First-principles data

With r²SCAN, we obtain for Na3Y2MnSe6 (space group C2/m) a mean Bader basin volume (Na) of 9.6 Å³, a mean Bader basin volume (Y) of 15.0 Å³, a mean Bader basin volume (Mn) of 12.0 Å³ and a mean Bader basin volume (Se) of 36.8 Å³.
With r2SCAN+rVV10, we obtain for La4SnSiTe2 (space group P2/m) a mean Bader basin volume (La) of 24.7 Å³, a mean Bader basin volume (Sn) of 43.7 Å³, a mean Bader basin volume (Si) of 38.9 Å³ and a mean Bader basin volume (Te) of 44.1 Å³.
Calculations on Ti6Mn5Rh (space group Immm) with r²SCAN yield a mean Bader basin volume (Ti) of 10.1 Å³, a mean Bader basin volume (Mn) of 16.6 Å³ and a mean Bader basin volume (Rh) of 21.3 Å³.
With r²SCAN, we obtain for ordered Ga0.375Al0.625 (space group Fmmm) a mean Bader basin volume (Ga) of 19.3 Å³ and a mean Bader basin volume (Al) of 14.6 Å³.
With r2SCAN+rVV10, we obtain for Ga2TeSe2 (space group Cc) a mean Bader basin volume (Ga) of 15.7 Å³, a mean Bader basin volume (Te) of 39.1 Å³ and a mean Bader basin volume (Se) of 31.3 Å³.
Calculations on HfNiCuSi2 (space group I-4m2) with r²SCAN yield a mean Bader basin volume (Hf) of 13.7 Å³, a mean Bader basin volume (Ni) of 12.8 Å³, a mean Bader basin volume (Cu) of 12.2 Å³ and a mean Bader basin volume (Si) of 14.7 Å³.
Calculations on Sc5Pt6Sn (space group Immm) with r²SCAN yield a mean Bader basin volume (Sc) of 9.9 Å³, a mean Bader basin volume (Pt) of 24.1 Å³ and a mean Bader basin volume (Sn) of 18.9 Å³.
Calculations on CsTl2F7 (space group Cmmm) with r²SCAN yield a mean Bader basin volume (Cs) of 35.0 Å³, a mean Bader basin volume (Tl) of 14.3 Å³ and a mean Bader basin volume (F) of 15.3 Å³.
With r2SCAN+rVV10, we obtain for Fr2NaYbI6 (space group Fm-3m) a mean Bader basin volume (Fr) of 47.9 Å³, a mean Bader basin volume (Na) of 9.3 Å³, a mean Bader basin volume (Yb) of 15.7 Å³ and a mean Bader basin volume (I) of 53.2 Å³.
With r²SCAN, we obtain for La2CdRhO6 (space group P21/c) a mean Bader basin volume (La) of 18.0 Å³, a mean Bader basin volume (Cd) of 13.3 Å³, a mean Bader basin volume (Rh) of 10.8 Å³ and a mean Bader basin volume (O) of 12.5 Å³.
Calculations on LaFe2Ga (space group Pmma) with r²SCAN yield a mean Bader basin volume (La) of 23.1 Å³, a mean Bader basin volume (Fe) of 14.5 Å³ and a mean Bader basin volume (Ga) of 23.2 Å³.
With r²SCAN, we obtain for RbNbO(AsO4)Cl (space group P4/nmm) a mean Bader basin volume (Rb) of 28.9 Å³, a mean Bader basin volume (Nb) of 9.7 Å³, a mean Bader basin volume (As) of 7.6 Å³, a mean Bader basin volume (O) of 17.2 Å³ and a mean Bader basin volume (Cl) of 35.2 Å³.